DFT results

Q: What does CCSD(T)//PBE0-D3(BJ) give for the gas-phase reaction [ZnHI]2 → 2 ZnHI (remark: not checked against measurements)?
A: The dissociation enthalpy at 298 K is 65.4 kJ mol⁻¹.

Task: estimate the ωB97M-V//PBE0-D3(BJ) result for the gas-phase reaction [Ag(OMe)]2 → 2 Ag(OMe) (remark: not checked against measurements).
Answer: dissociation enthalpy at 298 K 181.3 kJ mol⁻¹, G(products) − G(reactants) at 298 K and 1 bar 132 kJ mol⁻¹, G(products) − G(reactants) at 500 K and 1 bar 97 kJ mol⁻¹ and G(products) − G(reactants) at 700 K and 1 bar 63 kJ mol⁻¹

Task: estimate the PBE0-D3(BJ) result for the gas-phase reaction [SrH2]2 → 2 SrH2 (remark: not checked against measurements).
Answer: dissociation enthalpy at 298 K 237.9 kJ mol⁻¹ and ΔrS(298 K, 1 bar) 156 J/(mol K)

Q: What does PBE0-D3(BJ) give for the gas-phase reaction [InMe]2 → 2 InMe?
A: The dissociation enthalpy at 298 K is 39.9 kJ mol⁻¹ and the ΔrS(298 K, 1 bar) is 118 J/(mol K).

Q: What does PBE0-D3(BJ) give for the gas-phase reaction [BMe2Br]2 → 2 BMe2Br (remark: not checked against measurements; the dimer is a loose pair)?
A: The dissociation enthalpy at 298 K is 13.2 kJ mol⁻¹ and the ΔrS(298 K, 1 bar) is 152 J/(mol K).

Q: What does ωB97M-V//PBE0-D3(BJ) give for the gas-phase reaction [CuH]2 → 2 CuH (remark: not checked against measurements)?
A: The dissociation enthalpy at 298 K is 119.8 kJ mol⁻¹, the G(products) − G(reactants) at 298 K and 1 bar is 87 kJ mol⁻¹, the G(products) − G(reactants) at 500 K and 1 bar is 64 kJ mol⁻¹ and the G(products) − G(reactants) at 700 K and 1 bar is 42 kJ mol⁻¹.

Task: estimate the ωB97M(2)//PBE0-D3(BJ) result for the gas-phase reaction [Ag(OH)]2 → 2 Ag(OH) (remark: not checked against measurements).
Answer: dissociation enthalpy at 298 K 179.3 kJ mol⁻¹

Task: estimate the CCSD(T)//PBE0-D3(BJ) result for the gas-phase reaction [Y(NHMe)3]2 → 2 Y(NHMe)3 (remark: not checked against measurements).
Answer: dissociation enthalpy at 298 K 259.9 kJ mol⁻¹

Task: estimate the ωB97M(2)//PBE0-D3(BJ) result for the gas-phase reaction [Ca(acac)2]2 → 2 Ca(acac)2 (acac: acetylacetonato) (remark: not checked against measurements).
Answer: dissociation enthalpy at 298 K 177.2 kJ mol⁻¹

Q: What does ωB97M-V//PBE0-D3(BJ) give for the gas-phase reaction [BBr3]2 → 2 BBr3 (remark: not checked against measurements; the dimer is a loose pair)?
A: The dissociation enthalpy at 298 K is 10.4 kJ mol⁻¹, the G(products) − G(reactants) at 298 K and 1 bar is -31 kJ mol⁻¹, the G(products) − G(reactants) at 500 K and 1 bar is -64 kJ mol⁻¹ and the G(products) − G(reactants) at 700 K and 1 bar is -98 kJ mol⁻¹.

Task: estimate the ωB97M(2)//PBE0-D3(BJ) result for the gas-phase reaction [VPh4]2 → 2 VPh4 (remark: not checked against measurements; a ground state's spin is unsure; the dimer is a loose pair).
Answer: dissociation enthalpy at 298 K 65.1 kJ mol⁻¹

Q: What does r2SCAN-D4//PBE0-D3(BJ) give for the gas-phase reaction [InCl2(NEtMe)]2 → 2 InCl2(NEtMe) (remark: not checked against measurements)?
A: The dissociation enthalpy at 298 K is 243.6 kJ mol⁻¹.

Q: What does PBE0-D3(BJ) give for the gas-phase reaction [ScCl3]2 → 2 ScCl3 (remark: not checked against measurements)?
A: The dissociation enthalpy at 298 K is 197.0 kJ mol⁻¹ and the ΔrS(298 K, 1 bar) is 172 J/(mol K).

Task: estimate the r2SCAN-D4//PBE0-D3(BJ) result for the gas-phase reaction [Ge(OtBu)2]2 → 2 Ge(OtBu)2 (remark: not checked against measurements).
Answer: dissociation enthalpy at 298 K 102.3 kJ mol⁻¹

Task: estimate the RPBE//PBE0-D3(BJ) result for the gas-phase reaction Cu2(iPr-amd)2 → 2 Cu(iPr-amd) (iPr-amd: N,N'-diisopropylacetamidinate) (remark: not checked against measurements).
Answer: enthalpy of dissociation at 298 K 326.9 kJ mol⁻¹

Task: estimate the ωB97M(2)//PBE0-D3(BJ) result for the gas-phase reaction [Sc(NHMe)3]2 → 2 Sc(NHMe)3 (remark: not checked against measurements).
Answer: dissociation enthalpy at 298 K 258.3 kJ mol⁻¹

Task: estimate the r2SCAN-D4//PBE0-D3(BJ) result for the gas-phase reaction [Pb(OMe)2]2 → 2 Pb(OMe)2 (remark: not checked against measurements).
Answer: dissociation enthalpy at 298 K 168.8 kJ mol⁻¹

Q: What does ωB97M(2)//PBE0-D3(BJ) give for the gas-phase reaction [Ga(vinyl)3]2 → 2 Ga(vinyl)3 (remark: not checked against measurements; the dimer is a loose pair)?
A: The dissociation enthalpy at 298 K is 61.7 kJ mol⁻¹.

Q: What does r2SCAN-D4//PBE0-D3(BJ) give for the gas-phase reaction [Sc(tBu)3]2 → 2 Sc(tBu)3 (remark: not checked against measurements; the functionals disagree widely; a species has a lower, rearranged form)?
A: The dissociation enthalpy at 298 K is 85.7 kJ mol⁻¹.

Task: estimate the ωB97M(2)//PBE0-D3(BJ) result for the gas-phase reaction [CdH2]2 → 2 CdH2 (remark: not checked against measurements; the dimer is a loose pair).
Answer: dissociation enthalpy at 298 K 26.6 kJ mol⁻¹

Q: What does ωB97M(2)//PBE0-D3(BJ) give for the gas-phase reaction [Ba(OH)2]2 → 2 Ba(OH)2 (remark: not checked against measurements)?
A: The dissociation enthalpy at 298 K is 217.4 kJ mol⁻¹.

Q: What does PBE0-D3(BJ) give for the gas-phase reaction [GaMe2(OMe)]2 → 2 GaMe2(OMe) (remark: not checked against measurements)?
A: The dissociation enthalpy at 298 K is 178.6 kJ mol⁻¹ and the ΔrS(298 K, 1 bar) is 204 J/(mol K).

Task: estimate the r2SCAN-D4//PBE0-D3(BJ) result for the gas-phase reaction [InMe2(OMe)]2 → 2 InMe2(OMe) (remark: not checked against measurements).
Answer: dissociation enthalpy at 298 K 203.6 kJ mol⁻¹

Task: estimate the ωB97M(2)//PBE0-D3(BJ) result for the gas-phase reaction [In(NCO)3]2 → 2 In(NCO)3 (remark: not checked against measurements).
Answer: dissociation enthalpy at 298 K 180.7 kJ mol⁻¹

Q: What does CCSD(T)//PBE0-D3(BJ) give for the gas-phase reaction [Sb(OMe)3]2 → 2 Sb(OMe)3 (remark: not checked against measurements)?
A: The dissociation enthalpy at 298 K is 63.1 kJ mol⁻¹.

Q: What does ωB97M-V//PBE0-D3(BJ) give for the gas-phase reaction [B(OH)3]2 → 2 B(OH)3 (remark: not checked against measurements; the dimer is a loose pair)?
A: The dissociation enthalpy at 298 K is 40.0 kJ mol⁻¹, the G(products) − G(reactants) at 298 K and 1 bar is -3 kJ mol⁻¹, the G(products) − G(reactants) at 500 K and 1 bar is -35 kJ mol⁻¹ and the G(products) − G(reactants) at 700 K and 1 bar is -66 kJ mol⁻¹.

Task: estimate the ωB97M(2)//PBE0-D3(BJ) result for the gas-phase reaction [Sn(NEtMe)2]2 → 2 Sn(NEtMe)2 (remark: not checked against measurements).
Answer: dissociation enthalpy at 298 K 131.5 kJ mol⁻¹

Task: estimate the ωB97M-V//PBE0-D3(BJ) result for the gas-phase reaction [GaH3]2 → 2 GaH3 (remark: not checked against measurements).
Answer: dissociation enthalpy at 298 K 97.5 kJ mol⁻¹, G(products) − G(reactants) at 298 K and 1 bar 56 kJ mol⁻¹, G(products) − G(reactants) at 500 K and 1 bar 28 kJ mol⁻¹ and G(products) − G(reactants) at 700 K and 1 bar 0.0 kJ mol⁻¹

Task: estimate the ωB97M(2)//PBE0-D3(BJ) result for the gas-phase reaction [BiBr3]2 → 2 BiBr3 (remark: not checked against measurements).
Answer: dissociation enthalpy at 298 K 47.1 kJ mol⁻¹

Q: What does PBE0-D3(BJ) give for the gas-phase reaction [AlCl2(OH)]2 → 2 AlCl2(OH) (remark: not checked against measurements)?
A: The dissociation enthalpy at 298 K is 264.0 kJ mol⁻¹ and the ΔrS(298 K, 1 bar) is 202 J/(mol K).

Q: What does CCSD(T)//PBE0-D3(BJ) give for the gas-phase reaction [InCl2I]2 → 2 InCl2I?
A: The dissociation enthalpy at 298 K is 123.7 kJ mol⁻¹.

Task: estimate the ωB97M-V//PBE0-D3(BJ) result for the gas-phase reaction [Al(NMe2)3]2 → 2 Al(NMe2)3 (remark: not checked against measurements).
Answer: dissociation enthalpy at 298 K 203.2 kJ mol⁻¹, G(products) − G(reactants) at 298 K and 1 bar 141 kJ mol⁻¹, G(products) − G(reactants) at 500 K and 1 bar 99 kJ mol⁻¹ and G(products) − G(reactants) at 700 K and 1 bar 58 kJ mol⁻¹